Calculations on Sb substituting for Ta in TaWN2 (Cmc21) (1 in 8) with r²SCAN+rVV10+SOC yield a density of states within about 0.4 eV of the Fermi level of 0.344 states/eV per atom. With GAM, we obtain for BaNi2SnSb (P4/nmm) a density of states within about 0.4 eV of the Fermi level of 0.708 states/eV per atom. Calculations on Ta2W2MoRu5 (P2/m) with r²SCAN+rVV10 yield a density of states within about 0.4 eV of the Fermi level of 0.598 states/eV per atom. Calculations on Pb substituting for In in CaAuIn (Pnma) (25% Pb) with LDA (VWN) yield a density of states within about 0.4 eV of the Fermi level of 0.472 states/eV per atom. Calculations on Sc6MnGa5 (Immm) with r²SCAN+SOC yield a density of states within about 0.4 eV of the Fermi level of 0.369 states/eV per atom. Calculations on Ti2FeIr (Fm-3m) with BEEF-vdW yield a density of states within about 0.4 eV of the Fermi level of 0.693 states/eV per atom, a spin polarisation near the Fermi level of 40.43 % and a largest spin moment on one atom of 1.413 μB. With WC, we obtain for Au2Cu (Pnma) a density of states within about 0.4 eV of the Fermi level of 0.316 states/eV per atom. Calculations on Ca2PdAuAl2Ge2 (Pm) with r²SCAN yield a density of states within about 0.4 eV of the Fermi level of 0.288 states/eV per atom.